First-principles data

| Compound | Space group | Case | Functional | Remark | Result |
|---|---|---|---|---|---|
| thallium tetrafluoroaluminate | I4/mcm | S-for-F substitution (1-fold site), 1 in 16 | PBEsol | doubtful | cell parameter along the c axis 13.29 Å; mean dopant–nearest-neighbour distance 2.352 Å |
| argentous oxide | P42/nnm | N-for-O substitution, under -0.8% of biaxial strain in the (001) plane, 25% N | PBEsol | doubtful | cell parameter along the c axis 4.689 Å |
| InAlAs2 | R3m | Sn-for-Al substitution (site 2 of 2), 1 in 8 | PBEsol | doubtful | cell parameter along the c axis 40.92 Å |
| NaSnN | P63mc | Sb-for-Sn substitution, 12.5% Sb | r2SCAN | doubtful | cell parameter along the c axis 10.88 Å |